PBE predicts that La6ZnAlC2 in No. 123 has a volume of 28 Å³ per atom.
GLLB-SC predicts that Mo2S3Te in P3m1 (-4.5% biaxial strain in the (0001) plane, other dimensions held) has a mean electron mass of 0.49 electron masses.
Measurements on PbS (Fm-3m) find a Poisson's ratio of 0.27 (cubic, polycrystal, 293 K), a longitudinal speed of sound of 3.77 km/s (galena, mean value for mineral), a transverse speed of sound of 1910 m/s (NaCl type) and a Debye temperature of 227 K (cubic, single crystal). PBE predicts that galena (PbS) in No. 225 has a Poisson's ratio (Hill average) of 0.260, a longitudinal speed of sound in a polycrystal of 3.570 km/s, a transverse speed of sound in a polycrystal of 2.032 km/s and an elastic Debye temperature of 223.9 K.
r2SCAN predicts that La2HgPbSi2 in No. 44 has a density of states within about 0.2 eV of the Fermi level of 0.344 states/eV per atom.
As measured, MgSe (phase not stated) has a formation enthalpy of -65.2 kcal/mol, or -1.41 eV/atom (298 K). rSCAN predicts that zinc-blende MgSe in No. 216 has an energy of formation of -1.5 eV per atom.
PBE predicts that a sheet of Zr2VWSe8 (on the lattice of Zr2VWS8) (remark: doubtful) has a largest spin moment on one atom of 1.585 μB.
PET-OMat-S (machine-learned potential) gives HfZr in P-6m2 a shear modulus (Hill average) of 48.05 GPa, a Young's modulus (Hill average) of 123.8 GPa, an elastic constant C11 of 161.9 GPa, an elastic constant C12 of 63.00 GPa, an elastic constant C13 of 60.20 GPa and an elastic constant C33 of 188.2 GPa.
PET-MAD-S 1.6+D3(BJ) (machine-learned potential) gives ordered RuGe0.75Sn0.25 in No. 146 (remark: without LO-TO splitting) a top optical phonon of 286 cm⁻¹.
PBEsol predicts that Ag2TaNbO6 in No. 5 has a volume of 16 Å³ per atom.
PBE gives HfTiGe2Si2 in No. 22 ((001)-plane biaxial strain: +1.2%) a lattice constant a of 5.105 Å, a lattice constant b of 8.731 Å, a lattice constant c of 8.867 Å, a density of 7.191 g/cm³, a mean distance to the nearest neighbour of 2.650 Å and a shortest distance from Hf to its first shell of neighbours of 2.673 Å.
WC predicts that Cd3SnTe4 in No. 221 has a density of states within about 0.2 eV of the Fermi level of 0.210 states/eV per atom.
MACE-MPA-0 (machine-learned potential) predicts that Ta2NbCo9 in No. 160 has an energy of formation of -0.2 eV per atom.